Calculated properties

| Crystal | Space group | Functional | Remark | Result |
|---|---|---|---|---|
| LiTeOF₅ | P1 | DFT (r2SCAN) | - | hole self-trapping energy 1.52 eV; depth of the self-trapped hole's level 3.14 eV |
| K₄Li₃Tl₂Ga₃F₁₈ | Immm | DFT (r2SCAN) | - | hole self-trapping energy 1.04 eV; depth of the self-trapped hole's level 2.51 eV |
| alpha-Al₂O₃ | R3̄c | DFT (r2SCAN) | - | hole self-trapping energy 0.80 eV; depth of the self-trapped hole's level 2.33 eV |
| MgB12H12 | R-3 | r²SCAN+rVV10 | - | hole self-trapping energy 0.38 eV; depth of the self-trapped hole's level 1.05 eV |
| rorisite (CaClF) | P4/nmm | DFT (r2SCAN) | - | hole self-trapping energy 1.15 eV; depth of the self-trapped hole's level 2.86 eV |
| Rb₂HI | R3̄m | r²SCAN+rVV10 | - | hole self-trapping energy 1.21 eV; depth of the self-trapped hole's level 3.82 eV |
| Ba₆Zn₆Ge₆O₂₃(O₂) | P1 | DFT (r2SCAN) | - | hole self-trapping energy 1.50 eV; depth of the self-trapped hole's level 3.17 eV |
| CdMoTeO6 | P-421m | r²SCAN+rVV10 | - | hole self-trapping energy 0.55 eV; depth of the self-trapped hole's level 1.55 eV |
| Al4H6C3(BP4O16)(PO4) | P21 | DFT (r2SCAN) | - | hole self-trapping energy 0.54 eV; depth of the self-trapped hole's level 2.16 eV |
| B₄O₃N₂ | Cmcm | r²SCAN+rVV10 | no self-trapped carrier was found | hole self-trapping energy 0.00 eV |
| B₃ON₂F | P2₁ | r²SCAN+rVV10 | - | hole self-trapping energy 0.08 eV; depth of the self-trapped hole's level 0.37 eV |
| BaTm2O4 | Cmcm | DFT (r2SCAN) | - | hole self-trapping energy 0.66 eV; depth of the self-trapped hole's level 1.77 eV |
| K₄Ga₂O₃(O₂)₂ | C2 | DFT (r2SCAN) | - | hole self-trapping energy 1.40 eV; depth of the self-trapped hole's level 2.90 eV |
| Li₂CuPO₄ | Cmcm | DFT (r2SCAN) | - | hole self-trapping energy 1.20 eV; depth of the self-trapped hole's level 2.44 eV |
| BOF | Pca2₁ | r²SCAN+rVV10 | - | hole self-trapping energy 1.18 eV; depth of the self-trapped hole's level 3.04 eV |
| Zn(OH)F | Pnma | DFT (r2SCAN) | - | hole self-trapping energy 0.53 eV; depth of the self-trapped hole's level 1.70 eV |
| BaGeF6 | R-3 | r²SCAN+rVV10 | - | hole self-trapping energy 1.46 eV; depth of the self-trapped hole's level 3.66 eV; hole hopping barrier 0.05 eV |
| BaSr₃HfSnO₇S | C2/m | DFT (r2SCAN) | - | hole self-trapping energy 0.37 eV; depth of the self-trapped hole's level 1.52 eV |
| Si₂O₃Se | Ima2 | DFT (r2SCAN) | - | hole self-trapping energy 0.60 eV; depth of the self-trapped hole's level 1.36 eV |
| BaZn3(NH2)3ClF4 | P1 | DFT (r2SCAN) | - | hole self-trapping energy 1.50 eV; depth of the self-trapped hole's level 3.01 eV |
| Ag2MgGeS4 | I-4 | DFT (r2SCAN) | no self-trapped carrier was found | hole self-trapping energy 0.00 eV |
| B₂O₃ | Cmcm | r²SCAN+rVV10 | - | hole self-trapping energy 0.69 eV; depth of the self-trapped hole's level 2.04 eV |
| SrCa3O4 | Cmmm | DFT (r2SCAN) | - | hole self-trapping energy 0.31 eV; depth of the self-trapped hole's level 1.09 eV |
| AlSi2B4O5N4(OH) | P1 | r²SCAN+rVV10 | no self-trapped carrier was found | hole self-trapping energy 0.00 eV |